r2SCAN meta-GGA predicts that diffusion of the Si self-interstitial along the Σ5 (310)[001] symmetric tilt grain boundary in fluorite CoSi2 (remark: not checked against measurements; the defect's lowest form includes an antisite, and might come apart) has a segregation energy relative to the same defect in bulk CoSi2 (negative = favourable) of -1.19 eV.